Computed values

With rev-vdW-DF2, we obtain for HfCp(NMe2)3 adsorbed on bare Cu(111) (adsorbed as the whole molecule, 0.67 per square nanometre) (remark: the same calculation in r2SCAN+rVV10 missed its lab check) an adsorbate binding energy E_b (more negative = stronger binding) of -0.99 eV.